Calculated properties

formula & symmetry & case & theory & remark & work function [eV] & experimental value \\
\hline
PdAu & - & (11-20) film, about 7 Å thick ({110} on the underlying cubic axes), with Ag for the outermost Pd & PBE & - & 4.86 & - \\
Ca2Au2Pb & P4/mbm & (100) surface, 11.9 Å film & PBEsol & - & 2.98 & - \\
B11 TiAg & P4/nmm & (100) surface, 7.2 Å film & r²SCAN & - & 3.53 & - \\
MoWNb & - & (010)-oriented film, about 9 Å thick (on the ordered crystal's own axes), with Ta for the outermost Mo & PBE & - & 4.68 & - \\
NbRh & P4/mmm & (110) surface, 4.0 Å film & r²SCAN & - & 4.19 & - \\
orthorhombic WZrHfN3(010) slab & Imm2, no. 44 & 6.7 Å film & LDA & - & 2.91 & - \\
Cr & - & (001)-oriented film, about 10 Å thick, with Ni for the outermost Cr & WC & - & 4.95 & - \\
hcp Ag(10-10) slab & P63/mmc, no. 194 & 12.4 Å film & PBEsol & - & 4.54 & Ag (fcc, Fm-3m): work function 4.26 eV \\
SnCdSb2 & - & (11-20)-oriented film, about 7 Å thick (on the ordered crystal's own axes) & PBE & - & 4.74 & - \\
tetragonal Fe2As(001) slab & P4/nmm, no. 129 & 11.6 Å film & PBEsol & - & 3.96 & - \\
monoclinic MoTaS4 & Cm, no. 8 & 2D form, 2 layers & optB88-vdW & - & 6.23 & - \\
tetragonal FeMn(101) slab & P4/mmm, no. 123 & 5.9 Å film & WC & doubtful & 5.02 & - \\